DFT results

Calculations on francium platinum fluoride (FrPtF6) (space group R-3m) with SCAN yield a computed band gap of 0.00 eV.
With DFT (LDA), we obtain for TiIn intermetallic (space group P4/mmm) a lowest optical phonon at the zone centre (negative if imaginary) of 178.5 cm⁻¹.
Calculations on AsBaCa2P (space group P4mm) with DFT-PBEsol yield a volume of 35.1 Å³/atom.
Calculations on Ba4Zn intermetallic (space group I4/m) with DFT-HSE06 yield a lowest optical phonon at the zone centre (negative if imaginary) of 41.25 cm⁻¹.
With DFT-HSE06, we obtain for VWCN (space group P3m1) a computed band gap of 0.00 eV.
With DFT-r2SCAN, we obtain for HfRuCuSi2 (space group I-4m2) (+1.5% biaxial strain in the (001) plane) a lattice constant a of 3.801 Å, a lattice constant c of 10.19 Å, a density of 9.005 g/cm³, a mean distance to the nearest neighbour of 2.445 Å, a shortest distance from Hf to its first shell of neighbours of 2.921 Å and a longest distance from Hf to its first shell of neighbours of 3.179 Å.
Calculations on ScHfTaO6 (space group P42nm) (+4.5% uniaxial strain along [100]) with r2SCAN+D3(BJ) yield a mean electronic relative permittivity of 4.677 and a long-wavelength refractive index (mean over directions) of 2.163.
Calculations on gamma-CMo (space group P-6m2) with sX-LDA yield a computed band gap of 0.00 eV. Experimentally, CMo (NaCl type, Fm-3m) has a band gap of 0 eV (a metal, no gap).
Calculations on InAl2BP4 (space group R3m) (at 4 GPa) with PET-OMat-S (machine-learned potential) yield a volume of 18.9 Å³/atom.
Calculations on GePTe3 (space group R-3) (-3% biaxial strain in the (0001) plane) with DFT (LDA) yield a volume of 26.7 Å³/atom.
Calculations on RhAu2Zn4 intermetallic (space group I4/mmm) with DFT-r2SCAN yield a density of states within about 0.2 eV of the Fermi level of 0.285 states/eV per atom.
Calculations on AsMnOSc (space group P4/nmm) (under biaxial strain of +1% in the (001) plane) with r2SCAN+rVV10 yield a net moment of 0.87 μB/atom.
Calculations on PbRuTeO6 (space group P312) (at 2.5 GPa) with DFT-PBEsol yield a net moment of 0.22 μB/atom.
With MGGAC, we obtain for Be2SSe (space group I-42d) a computed smallest direct gap of 3.863 eV.
With DFT-PBEsol, we obtain for Mo2NiAl3 (space group R-3m) an energy of formation of -0.35 eV/atom.
Calculations on SrPtGa intermetallic (space group P-6m2) with DFT-PBEsol yield a resistivity times mean free path, ρλ (mean over directions) of 12.52 10⁻¹⁶ Ω m², a resistivity times mean free path, ρλ (in the basal plane) of 10.98 10⁻¹⁶ Ω m², a resistivity times mean free path, ρλ (along c) of 17.40 10⁻¹⁶ Ω m², a Poisson's ratio (Hill average) of 0.376, a longitudinal speed of sound in a polycrystal of 3.296 km/s and a transverse speed of sound in a polycrystal of 1.468 km/s.